Calculated properties

PbF$_{2}$ (β polymorph), (111) surface, reaction PbCl* + F* + SiCl4(g) → PbCl2* + SiFCl3(g) at a top Pb atom (originally bonded to 7 F), 1.35 nm² cell by RPBE//r2SCAN+rVV10 (remark: not checked against measurements; may include a rearrangement of the surface) => ΔE$_{uptake}$ of the ligand -0.72 eV
diamond cubic Si (space group Fd-3m), Se on Si's site next to interstitial O, charge +1, spin 1/2, about Cs symmetry, nucleus: O with 2 Si at 1.60 to 1.64 Å, part of the defect, 3.86 Å from the atom with the most spin by hybrid DFT (HSE06) (remark: probably depends on the cell's size) => isotropic hyperfine interaction with the oxygen-17 nucleus -0.39 MHz, ¹⁷O dipolar hyperfine coupling T (A∥ = a$_{iso}$ + 2T) -0.97 MHz, nuclear quadrupole coupling constant of ¹⁷O -5.24 MHz, asymmetry of the EFG tensor 0.26, ∫(ρ↑ − ρ↓) dV over the atom's Voronoi cell 0.007 electrons, site-projected net spin of p character (PAW sphere) 0.004 electrons
the reaction MoO2I2* + Al* → MoO2I* + AlI* on Mo(111) by rev-vdW-DF2 (remark: this method missed its lab check; a bond is so stretched that an adsorbate may be little more than its pieces; the barrier may be far too high, as the path may not begin at the reactant's lowest pose) => E$_{a}$ relative to separately adsorbed reactants 1.04 eV
dehydrogenation of the ethyl ligand, Ru(C2H5)Cp(CO)2* → Ru(C2H4)Cp(CO)2* + H*, on Ru(10$\bar{1}$5) bearing 8.9 NH per nm², 1.69 nm² cell by RPBE//rev-vdW-DF2 (remark: the reactant is unbound in this method, so this means little) => barrier height from the adsorbed reactant to the transition state 0.97 eV
loss of one Br atom from adsorbed SiHBr$_{2}$ to the surface, forming SiHBr* and Br*, on Si-terminated Mo$_{5}$Si$_{3}$(110) by harmonic transition-state theory on optB88-vdW//rev-vdW-DF2 (remark: the same calculation in rev-vdW-DF2 missed its lab check on barriers) => decadic logarithm of the forward rate coefficient in s⁻¹ at 200 °C 4.3, decadic logarithm of the forward rate coefficient in s⁻¹ at 300 °C 5.8, decadic logarithm of the forward rate coefficient in s⁻¹ at 400 °C 6.8, log10 of the backward rate constant in site⁻¹ s⁻¹ at 300 °C and unit coverages 2.0
GaN(10$\bar{1}$0) (clean surface), Si atom (bonded to 3 Cl and Si) of intact adsorbed Si2Cl6, coverage 1.01 per nm² by PBEsol ΔSCF on r2SCAN+rVV10 geometries (remark: its lab check passed, but had no case like this; partly dissociated, with a bond stretched by over 18%; at best metastable, as a reacted form is lower) => Si 2p3/2 binding energy (referenced to the vacuum level of the adsorbate-free surface, calibrated to one measured line) 107.58 eV
3C-SiC, gallium on the silicon site ($\mathrm{Ga_{Si}}$), 3C polytype, charge 0, spin 1/2, about C3v symmetry, nucleus: Si with 4 C at 1.87 to 1.89 Å, 4.9 Å from the atom with the most spin, mean of 3 alike by hybrid DFT (HSE06) => ∫(ρ↑ − ρ↓) dV over the atom's Voronoi cell 0.007 electrons, site-projected net spin of p character (PAW sphere) 0.005 electrons, atomic d spin population ρ$_{d}$ (PAW sphere) 0.003 electrons
free-standing (001) slab of monoclinic (P21/c) Hf$_{0.5}$Zr$_{0.5}$O$_{2}$ with 6 cation layers, Hf and Zr in alternate planes, 2×1 cell, bare, doped with 1 Be for Hf and 1 O vacancy per 53 Å² cell, dopants in the middle layers by r2SCAN+rVV10 (remark: not checked against measurements) => solution energy per Be, taking up wurtzite BeO and giving off monoclinic HfO$_{2}$ 2.373 eV per Be
monoclinic HfO2 (space group P21/c), Ca on Hf's site next to interstitial H, net spin 1 μB at charge -2 and 0 μB at charge -3, in a metastable form at charge -2 by DD-r2SCAN (remark: one charge is never the lowest (negative U); the pair isn't bound at some charges) => (3-/2-) thermodynamic transition level above the valence band edge 3.51 eV, (3-/2-) thermodynamic transition level below the conduction band edge 3.07 eV
hydroxylated (101) face of α-cristobalite SiO$_{2}$ with 4.9 OH nm⁻² present as single silanols, band of the Al-C stretch of CH3 bonded to Al (mixed with the antisymmetric Al-O stretch of O bonded to two Al and C; one mode per cell) at the reacting site after the step O-SiMe3* + [AlMe2(OiPr)]2 → O-Al2Me3(OiPr)2* + SiMe4 (earlier: SiMe3(NMe2) binds at O-H and loses NMe2 as HNMe2), 1.6 nm² cell by rev-vdW-DF2 (remark: the product may have lower forms) => mean length of the bonds involved in the stretch 1.960 Å
Ti–O bond cleavage in Ti(OH)F$_{2}$-OTi(OH)$_{3}$ (a cluster model of TiO$_{2}$) by H$_{3}$PO$_{4}$ in aqueous solution, 3 further explicit waters, etchant at 1 mol/L, a second alternative to the lowest path found, a path on which the metal first binds the new group by r2SCAN-D4/SMD//B3LYP-D4 (remark: this method missed its lab check; the metal has fewer neighbors than in many solids, so may react far more easily than its film; the metal may hold too few waters; ωB97M-V's barriers on metals are below measured ones; forms with a further bridge, which can be much lower, were left out) => overall free-energy barrier ΔG‡ (25 °C, largest climb from the reactants or any earlier minimum) 70.1 kJ mol⁻¹
TaP (space group I41md), free-standing 1.7 nm diameter [100] nanowire, 48 atoms per repeat, as Ta24P24 by PBEsol on rescaled r2SCAN geometries (remark: this method missed its lab check on elements' work functions) => work function Φ 4.22 eV
monoclinic ZrO$_{2}$, yttrium on the zirconium site ($\mathrm{Y_{Zr}}$), charge 0, spin 1/2, about C1 symmetry, nucleus: Zr with 7 O at 2.06 to 2.19 Å, 2.19 Å from the atom with the most spin by hybrid DFT (HSE06) (remark: a lower, rearranged state exists) => C$_{Q}$(⁹¹Zr) -28.0 MHz, asymmetry of the EFG tensor 0.58, ∫(ρ↑ − ρ↓) dV over the atom's Voronoi cell -0.014 electrons, s-orbital spin population in the atom's PAW sphere -0.003 electrons, site-projected net spin of p character (PAW sphere) -0.001 electrons, atomic d spin population ρ$_{d}$ (PAW sphere) -0.011 electrons
reaction Ni(iPr-amd)* → Ni(CH3CH(CH3)NC(CH3)NC(CH3)CH3)* + H* on Al-terminated Ni2Al3(10-11), iPr-amd: N,N'-diisopropylacetamidinate by harmonic transition-state theory on rev-vdW-DF2 (remark: this method missed its lab check on barriers; the barrier may be too low, as DFT didn't follow the whole path) => decadic logarithm of the forward rate coefficient in s⁻¹ at 200 °C -3.0, decadic logarithm of the forward rate coefficient in s⁻¹ at 300 °C -0.3, decadic logarithm of the forward rate coefficient in s⁻¹ at 400 °C 1.6, log10 of the backward rate constant in site⁻¹ s⁻¹ at 300 °C and unit coverages -3.2
gaseous SiCl2(CO), name: carbonyldichlorosilicon by binary-encounter-Bethe (BEB) theory on G0W0 levels//ωB97X-D3(BJ) (remark: not checked against measurements) => electron energy at the peak of the ionisation cross section 69 eV
hexagonal La$_{2}$O$_{3}$(0001) with 7.5 HF nm⁻² adsorbed on the initially clean surface, 1.20 nm² cell by RPBE//r2SCAN+rVV10 (remark: a rebuilt layer, which a real surface needn't reach) => vacuum-level shift ΔE$_{vac}$ from the unmodified surface, with the slab-interior potential as reference -1.94 eV
BN (space group F$\bar{4}$3m), carbon–hydrogen complex ($\mathrm{C_{B}}$–$\mathrm{H_{i}}$), charge +1, spin 1/2, about C3v symmetry, nucleus: N with 1 C at 1.44 Å and 3 B at 1.57 to 1.62 Å, 1.44 Å from the atom with the most spin, mean of 3 alike by DD-PBE0 on HSE06 geometries => ¹⁴N Fermi contact hyperfine constant -3.17 MHz, ¹⁴N anisotropic hyperfine constant b (A∥ = a + 2b) 2.39 MHz, ¹⁴N quadrupole coupling constant e²qQ/h 2.73 MHz, ∫(ρ↑ − ρ↓) dV over the atom's Voronoi cell 0.023 electrons
elementary step cyclo[CH(O)CHCHCHCH]* → cyclo[CCHCH(O)CHCH]* + H* on the Rh(100) surface by optB88-vdW//rev-vdW-DF2 (remark: not checked against measurements) => reaction energy with each species adsorbed separately 0.54 eV
a-Si$_{2}$N$_{2}$O slab carrying 1.7 NH$_{2}$, 3.4 OH and 3.4 NH per nm² of surface, etch step (*N)(*O)2SiF + HCl(g) → (*N)(*O)SiClF + *OH (HCl breaking the Si-O back bond), at the Si that starts bonded to F at 1.59, O at 1.62, O at 1.62 and N at 1.70 Å, whose 1.62 Å bond breaks, 1.18 nm² cell by RPBE//r2SCAN+rVV10 (remark: not checked against measurements; a proton is already shared or passed in the adsorbed state; one patch of a glass that a learned potential made; one site of one small amorphous model; the surface is metastable, as it has a lower form) => adsorption energy of the pre-reaction complex (negative if exothermic) -0.32 eV
the reaction Co(CH2CHCH2)* + H* → Co* + CH3CHCH2* on Co/Si-terminated CoSi2(110) by optB88-vdW//rev-vdW-DF2 (remark: this method puts whole depositions too far uphill) => reaction energy with each species adsorbed separately -0.96 eV
pyridine adsorbed on bare anatase TiO2(001), coverage 0.78 per nm², intact by r2SCAN+rVV10 (remark: the real surface's reconstruction is left out; the surface is metastable, as it has a lower form; a bond of the surface opens) => deformation energy of the surface 0.55 eV, energy cost of distorting the adsorbate from its free geometry to its adsorbed geometry 0.03 eV, interaction energy between the deformed adsorbate and the deformed surface -2.13 eV, ΔE$_{c}$,nl on adsorption (nonlocal dispersion term) -0.25 eV
SiH3 adsorbed on Si-terminated IrSi(011) (axes b < a < c) precovered with 4.4 PF3 per nm², 1.57 nm² cell by rev-vdW-DF2 (remark: an adsorbed state may be short-lived) => net adsorbate charge (Bader partitioning of the electron density) 0.50 e, ΔWF on adsorption -0.04 eV, highest harmonic vibrational frequency of the adsorbate 2230 cm⁻¹
MoN (space group Pnma), oxygen diffusing interstitially, at rest O takes a site of N and pushes that atom out by DFT (r2SCAN) (remark: not checked against measurements; the lowest interstitial has a host atom off its site, which may take a high barrier to reach; in the undisturbed crystal it would dissolve less, bind to vacancies much more strongly and perhaps move faster; the small cell strains the saddle, raising its energy; one hop wasn't confirmed by a DFT saddle, so a barrier may be higher; a lower path may have been missed; reaching this path from the most stable site may cost more) => classical migration barrier in the [010] direction (no zero-point correction) 2.57 eV, energy barrier to diffusion along [010] with zero-point correction 2.58 eV
TiAl (space group P4/mmm), Ar migration by the interstitial mechanism, in the slowest direction, along [001] by r2SCAN+rVV10 + harmonic transition-state theory on rescaled r2SCAN geometries and vibrations (remark: not checked against measurements; run without spin, though r2SCAN would give the crystal moments; most of the impurity would be trapped at vacancies, so a measured diffusivity would be lower; reaching this path from the most stable site may cost more) => log₁₀ D (D in m²/s) at 100 °C -23.5, log₁₀ D (D in m²/s) at 400 °C -15.5, log₁₀ D (D in m²/s) at 800 °C -11.9, effective activation energy of diffusivity, −k$_{B}$ d(ln D)/d(1/T), at 400 °C 1.33 eV, log10 of the diffusion pre-exponential factor D$_{0}$ (m²/s) at 400 °C -5.6
Pt on Ta's site in amorphous Ta50C25N25, mean over sites by PBEsol on r2SCAN geometries (remark: not checked against measurements; a learned potential made the glass; some hops end in hardly any well; some hops differ from the host atom's; sites were chosen for an easy hop of the host's atom) => vacancy-mechanism activation energy referenced to Ta self-diffusion, ΔE$_{m}$ − E$_{b}$ with E$_{b}$ positive for attraction -0.65 eV
amorphous Ga-Zn oxide (Ga:Zn = 1:1), O atom (bonded to 1 Ga and 3 Zn; 3.54 Å from the defect) at interstitial H (charge +1; as a hydroxyl; nearest metals Zn at 2.3 Å, Ga at 2.3 Å, Zn at 2.4 Å, Ga at 2.6 Å and Ga at 2.6 Å) by LAK on r2SCAN geometries (remark: such values missed their lab check; a learned potential made the glass) => C_Q (e²qQ/h) of ¹⁷O 2.80 MHz
bare (10$\bar{1}$0)-oriented AlN surface, ordered monolayer of the carboxylic acid C3H6O2 (R-COOH → RCOO* + H*, R = ethyl, H* on a surface anion), 2.59 molecules per nm², 2 per cell by BEEF-vdW on rev-vdW-DF2 geometries (remark: this kind of calculation missed its lab check; such changes were mostly too negative) => ΔWF upon coating (vacuum-level offset, band bending not included) -1.54 eV
amorphous HfO2 on monolayer WSe2, O atom (bonded to 4 Hf at 2.07 to 2.44 Å; 5.1 Å from the defect's centre; 3.0 Å into the amorphous HfO2 from the interface) at an O vacancy (charge 0; 6.4 Å into the amorphous HfO2 from the interface) in a stack by HSE06 ΔSCF on HSE06+D3(BJ) geometries (remark: atoms' shifts narrowly missed their lab check; one small model of the interface) => O 1s chemical shift from the average binding energy in the bulk-like region of the amorphous HfO$_{2}$ in the absence of the defect -0.18 eV
HfSSe-on-HfSe$_{2}$ bilayer, AbC BcA stacked, with the HfSSe layer ordered Se-Hf-S upward, sites lettered from the bottom, anions in capitals, strained to a common lattice by DFT (LDA) (remark: not checked against measurements; rough, as the gap is nearly or fully closed) => valence band maximum with respect to the top-surface vacuum level -5.414 eV, CB edge position vs. top vacuum level -5.337 eV
solid Pb(C11H21Si2)2 (C11H21Si2 has SMILES C[Si](C)(C)c1cc[c-]([Si](C)(C)C)c1), molecular crystal, space group P21/c, 4 formula units per primitive cell by rev-vdW-DF2 => mean Pb-C bond length 2.781 Å, shortest intermolecular C···H distance 2.60 Å, shortest intermolecular hydrogen–hydrogen contact distance 2.26 Å, shortest intermolecular carbon–carbon contact distance 3.41 Å
HCl-treated amorphous InGaZnO$_{4}$ (bare before treatment, 7.7 HCl/nm² adsorbed), 1.16 nm² cell by HSE06//r2SCAN+rVV10 (remark: a rebuilt layer, which a real surface needn't reach; one patch of a glass that a learned potential made) => vacuum-level shift ΔE$_{vac}$ from the unmodified surface, with the slab-interior potential as reference 0.46 eV
gaseous Hf(NMe2)3(O2CH), name: tris(dimethylamido)(formato)hafnium by r2SCAN-D4//ωB97X-D3(BJ) (remark: not checked against measurements) => vertical ionisation energy (VIE) 7.20 eV, adiabatic ionisation potential (AIP) 6.65 eV